Crystal	Symmetry	System	Theory	Remark	Result
CuAuIn4	P4/mmm	-	r2SCAN+D3(BJ)	doubtful: it includes the strain energy of another functional's geometry	energy of mixing from AuIn2 and CuIn2 in the Fm-3m structure -2.977 meV/atom
Cs2Na2SeTe	P4mm	-	DFT (r2SCAN)	-	lattice constant a 5.152 Å; lattice constant c 8.393 Å; density 3.864 g/cm³; mean distance to the nearest neighbour 3.274 Å; mean distance from Cs to its 9 nearest neighbours 3.870 Å
TiMo3Si2	Fmm2	-	DFT (r2SCAN)	-	density of states within about 0.4 eV of the Fermi level 0.762 states/eV per atom; highest zone-centre vibration of the computed cell 467.7 cm⁻¹; energy of mixing from Ti2Si and Mo2Si in the I4/mcm structure -36.05 meV/atom
Ca2Rh2Hg	Immm	in the Ca2Rh2Zn lattice	hybrid DFT (HSE06)	-	density of states within about 0.2 eV of the Fermi level 0.338 states/eV per atom
Li2Hg2PSb	R3m	uniaxial strain ∥ [1-100]: -1%	DFT (r2SCAN)	-	lowest optical phonon at the zone centre (negative if imaginary) 27.56 cm⁻¹
InGaAl2Sb4	Pmm2	-	hybrid DFT (HSE06)	-	theoretical smallest direct gap 1.254 eV
InGa	P4/mmm	in the InSn lattice	WC	-	density of states within about 0.2 eV of the Fermi level 0.495 states/eV per atom
AsNS2F6	C2/m	-	PET-OMat-S+D3(BJ) (machine-learned potential)	-	volume 15.9 Å³ per atom
BaLa2Co	R3m	-	DFT (r2SCAN)	without LO-TO splitting	highest zone-center phonon 143 cm⁻¹
NbOClBr2	C2	uniaxial strain ∥ [100]: -2.4%	r2SCAN+D3(BJ)-ATM	-	volume 25.0 Å³ per atom
Y3CuAl3Sn2	P-62m	-	MS2	-	density of states within about 0.2 eV of the Fermi level 0.461 states/eV per atom
La2Pd2Sn	Immm	-	optB88-vdW	doubtful: it includes the strain energy of another functional's geometry	formation energy -0.93 eV per atom
MgZrTiO5	Cmc21	P = 4 GPa	optB88-vdW	-	theoretical smallest direct gap 3.405 eV
NiAu	P4/nmm	-	hybrid DFT (HSE06)	doubtful: the cell isn't fully relaxed	volume 14.9 Å³ per atom
Ca3S2Se	P-3m1	(10-10)-plane biaxial strain: -1.2%	DFT-PBEsol	-	theoretical smallest direct gap 2.639 eV
K3NbS4	I-43m	-	DFT-PBEsol	without LO-TO splitting	highest zone-center phonon 414 cm⁻¹